First-principles data

formula & space group & case & method & remark & electron affinity [eV] \\
\hline
CaBiO$_{2}$Cl (110) surface & P2$_{1}$/m & 10.2 Å film & PBEsol & - & 3.13 \\
BaReF$_{6}$ (barium rhenium fluoride) & R$\bar{3}$m & (11$\bar{2}$0) surface, 7.5 Å film & HSE06 & - & 3.06 \\
lead metastannate (11$\bar{2}$0) surface & R$\bar{3}$ & 10.9 Å film & LDA & - & 3.67 \\
V$_{2}$Se$_{3}$ (vanadium selenide) & P$\bar{1}$ & (001) surface, 7.8 Å film & HSE06 & not the ground state; doubtful: this k-mesh is coarse for a metal & 4.77 \\